CdIn2GeN4 in I-42m, tetragonal by HSE06 + SOC -> 900 K conductivity-to-relaxation-time ratio (undoped) 0.0080 ×10¹⁸ per Ω m s
Cr2Ti4O11 in P-1, triclinic by r2SCAN+U and HSE06 -> max. polar LO freq. 827 cm^-1
BiRuS in P21/c, monoclinic, at T = 300 K by r2SCAN -> lattice thermal conductivity κL 16 W/m-K, lattice thermal conductivity κl in the absence of isotopic disorder 16 W/m-K, polycrystalline lattice thermal conductivity (100 nm grain size) 5.2 W/m-K, lattice heat diffusivity 8.1 mm²/s, constant-volume heat capacity 1.92 MJ/(m³ K), heat-capacity-weighted anharmonic linewidth-to-frequency ratio in percent 0.62
Ti4C3N in Pm-3m, cubic by r2SCAN -> average linear thermal expansion coefficient at 300 K 6.4 10⁻⁶/K, linear thermal expansivity α averaged over the range 300–1000 K 8.1 10⁻⁶/K, fully quasi-harmonic thermal expansion coefficient at 300 K 6.6 10⁻⁶/K, Grüneisen parameter γ at 300 K 1.79, rate of pressure rise with temperature at constant volume at 300 K 5.1 MPa/K, relative volume increase due to zero-point motion 0.78 % of volume
2-manganese tetraphosphide in P-1, triclinic by r2SCAN -> one-dimensional rms displacement of Mn atoms at 298 K 0.049 Å, one-dimensional rms displacement of P atoms at 298 K 0.059 Å
Cs4CaMg3F12 in R-3m by r2SCAN -> root mean square atomic displacement (Cs, ∥ c, 298 K) 0.125 Å, rms displacement of Cs perpendicular to c at 298 K 0.112 Å, root mean square atomic displacement (Ca, ∥ c, 298 K) 0.086 Å, rms displacement of Ca perpendicular to c at 298 K 0.085 Å, root mean square atomic displacement (Mg, ∥ c, 298 K) 0.083 Å, rms displacement of Mg perpendicular to c at 298 K 0.094 Å
Ge2TeSe in R-3m by r2SCAN + SOC (remark: The undoped crystal's own electrons and holes change the coefficient by 10 μV/K or more up to 10¹⁸ per cm³ at 600 K and up to 10¹⁹ at 900 K, and the second set's often at heavier doping and lower temperature too. Those values hang on the gap, and on giving electrons and holes the same relaxation time. r2SCAN usually makes a gap too narrow. HSE06 gives these bands a gap of 0.44 eV) -> intrinsic thermopower at 300 K with a scattering rate proportional to the density of states 272 uV/K, intrinsic thermopower at 600 K with a scattering rate proportional to the density of states 162 uV/K, intrinsic thermopower at 900 K with a scattering rate proportional to the density of states 112 uV/K
Cs2Pd3Te4 in Fmmm, orthorhombic, at T = 300 K by r2SCAN+rVV10 -> a-axis phonon thermal conductivity κph 1.3 W/m-K, phonon thermal conductivity along b 1.2 W/m-K, κL along c 0.37 W/m-K
LuCuO2 in P63/mmc, hexagonal by r2SCAN -> ΔEf -2.6 eV/atom
GaCr5Se8 in F-43m, at 300 K by r2SCAN -> cubic force at classical thermal amplitudes (% of harmonic) 18, % of heat-carrying phonon scattering from 4ph processes 4, wave-like tunneling share of κL in percent 2
In2SnSe in I-42d, at 600 K by r2SCAN+rVV10 -> phonon frequency below which 50% of the heat is carried 25 cm^-1, phonon frequency below which 90% of the heat is carried 72 cm^-1
Ba2Sn in Pnma, orthorhombic, at T = 300 K by r2SCAN -> lattice thermal conductivity κL of an individual 100 nm crystallite along the a axis 0.62 W/m-K, intragranular κ_lat along the b axis (grain size 100 nm) 0.66 W/m-K, intragranular κ_lat along the c axis (grain size 100 nm) 0.66 W/m-K
Zn3Al2SeS5 in R3, rhombohedral, CB electrons by r2SCAN + SOC -> (S²σ/τ)_max at T = 300 K 12 ×10¹⁰ W/(m K² s), (S²σ/τ)_max at T = 600 K 32 ×10¹⁰ W/(m K² s), (S²σ/τ)_max at T = 900 K 48 ×10¹⁰ W/(m K² s)
HgZnS2 in Pmn21, orthorhombic by HSE06 -> electronic contribution to the dielectric constant 6.24, refractive index n 2.50, optical birefringence 0.058, sub-gap reflectivity R 0.183, high-frequency polarizability α∞ 13.7 Å³ per formula unit
HgCd3Se4 in Pmn21, orthorhombic by r2SCAN and r2SCAN+rVV10 -> static εr 12
RuMo2Se4 in P-1, triclinic, holes in the valence band by r2SCAN + SOC (remark: The undoped crystal's own electrons and holes change the coefficient by 10 μV/K or more up to 10¹⁸ per cm³ at 600 K and up to 10¹⁹ at 900 K, and the second set's often at heavier doping and lower temperature too. Those values, of which some even have their sign reversed, hang on the gap, and on giving electrons and holes the same relaxation time. r2SCAN usually makes a gap too narrow. HSE06 gives these bands a gap of 0.85 eV) -> Seebeck coefficient S at T = 300 K and doping concentration 1e+18 cm⁻³ 480 uV/K, Seebeck coefficient S at T = 300 K and doping concentration 1e+19 cm⁻³ 287 uV/K, Seebeck coefficient S at T = 300 K and doping concentration 1e+20 cm⁻³ 124 uV/K, Seebeck coefficient S at T = 300 K and doping concentration 1e+21 cm⁻³ 55 uV/K